Computed values

PBEsol (partly with r2SCAN force constants) + T-matrix and Boltzmann transport run on ZnInGaO4 [R3m, No. 160], Ir dopant on a Zn site, orientationally averaged, ordered configuration, 1×10²⁰ cm⁻³ defects in the +3 charge state, without scattering by free carriers (remark: the same calculation in r2SCAN missed its lab check on dopants that give free carriers; the real, disordered material conducts heat much less well) finished: κL (300 K, defect mass perturbation only) = 17.5 W/(m K)
PBEsol (partly with r2SCAN force constants) + T-matrix and Boltzmann transport run on monoclinic ZrO2 [P21/c, No. 14], O vacancy, O_3c site, charge-neutral, direction-averaged (remark: the same calculation in r2SCAN missed its lab check; the change in the bonds probably reaches beyond the atoms calculated; the host's anharmonic force constants fit less well than usual; a lower structure may have been missed; this charge state may not be the stable one) finished: phonon thermal conductivity at 300 K and a defect density of 1 × 10¹⁷ cm⁻³ = 10.7 W/(m K), phonon thermal conductivity at 300 K and a defect density of 1 × 10¹⁸ cm⁻³ = 10.7 W/(m K), phonon contribution to the thermal conductivity at 300 K with 1 × 10¹⁹ defects per cm³ = 10.6 W/(m K), κ_latt(300 K) at a defect concentration of 1×10²⁰ cm⁻³ = 9.60 W/(m K), lattice thermal conductivity (LTC) with 1 × 10^21 defects/cm^3 at T = 300 K = 6.35 W/(m K)
PBEsol (partly with r2SCAN force constants) + T-matrix and Boltzmann transport run on alpha-Al2O3 [R-3c], V on Al's site, charge +2, no free-carrier scattering, 1e20 defects/cm³, averaged over directions (remark: the same calculation in r2SCAN missed its lab check on dopants that give free carriers; the defect's scattering is probably a little low) finished: lattice thermal conductivity κL at 300 K including only the force-constant perturbation of the defect = 31.8 W/(m K)
r2SCAN + T-matrix and Boltzmann transport run on cassiterite (SnO2), P dopant on an O site, orientationally averaged, 1×10²⁰ cm⁻³ defects in the +3 charge state, P displaced on relaxation into an interstitial–vacancy-like pair, without phonon–carrier scattering (remark: this method missed its lab check on dopants that give free carriers; the defect's scattering is probably a little low) finished: lattice thermal conductivity κL at 300 K including only the force-constant perturbation of the defect = 20.7 W/(m K)